- cubic BaTiO₃, -1% equibiaxial strain in (001): rigid-ion Morse (force field) strain energy per atom 1.723 meV atom⁻¹, mean in-plane normal stress in the tension-positive convention -2.183 GPa
- ordered Mg₀.₇₅Zn₀.₂₅O (Pm3̄m, no. 221), -1.6% equibiaxial strain in (001): rigid-ion Morse (force field) strain energy per atom 5.315 meV atom⁻¹, mean in-plane normal stress in the tension-positive convention -5.908 GPa
- CrO₃ (Ama2, no. 40), +1.6% equibiaxial strain in (010): DFT-LDA strain energy per atom 1.254 meV atom⁻¹, mean in-plane normal stress in the tension-positive convention 0.981 GPa
- Fe₃CoS₂Se₂ (Pm, no. 6), ε = -3% along [100], all other strain components zero: PET-OMat-S (machine-learned potential) strain energy per atom 9.285 meV atom⁻¹, uniaxial stress σ (positive in tension) -7.967 GPa
- PbSiGe₆ (Amm2, no. 38), +1.6% [010] uniaxial strain: DFT (PBEsol) strain energy per atom 2.081 meV atom⁻¹, uniaxial stress σ (positive in tension) 1.371 GPa
- TiSiC₂ (P3m1, no. 156), -1.6% [11̄00] uniaxial strain: DFT (PBE) strain energy per atom 2.682 meV atom⁻¹, uniaxial stress σ (positive in tension) -4.466 GPa
- delafossite CuRhO2 (R-3m), +2.25% shear strain between [0001] and [1-100]: DFT (PBEsol) strain energy per atom 0.489 meV atom⁻¹, shear stress σs 0.604 GPa
- ordered Ta₁.₅Nb₀.₅O₅ (Pm, no. 6), -1.6% equibiaxial strain in (001): DFT-LDA (remark: doubtful) strain energy per atom 9.685 meV atom⁻¹